First-principles data

[PBEsol] Si: the Si(001) surface with 3 Ge and 2 H added, and 1 Si removed, structure e21c48: energy difference ΔE with respect to the starting configuration = 0.11 eV